Compound, Symmetry, System, Method, Result
AlIn2NAs2, P3m1, -, DFT-PBEsol, volume 21.8 Å³ per atom
CsKAs2P, Fmmm, "Ge substituting for As, 1 in 12", DFT (r2SCAN), lattice constant a 8.709 Å; lattice constant b 9.885 Å; lattice constant c 16.39 Å; mean distance from the doped site to its 2 nearest neighbours 2.343 Å; change in volume per atom 0.651 %
InAu2Mg4, R-3m, "(10-11) surface, 11.9 Å film", DFT (r2SCAN), surface energy 0.83 J/m²
Ba3CaRu2O9, P-3m1, -, HSEsol, density of states within about 0.4 eV of the Fermi level 0.378 states/eV per atom
Cu2HgSnSe3Te, Cm, -, WC, density of states within about 0.4 eV of the Fermi level 0.162 states/eV per atom
Hg2CdSTe2, Cmc21, "(100) surface, 13.3 Å film", DFT (LDA), ionization potential 5.41 eV
CaBaSrNSb, Pmmm, -, vdW-DF2, volume 30.2 Å³ per atom
kesterite SnZnCu2Se4, -, "Pd replacing Sn (Pd_Sn), 1 in 4", DFT-PBEsol, substitution energy 1.18 eV